Cr2AlInSe6 (space group Cm) was studied in HSE06 (remark: doubtful: it includes the strain energy of another functional's geometry), where its formation energy referenced to the Cmc21 phases of CrAlSe3 and CrInSe3 equals 8.924 meV per atom.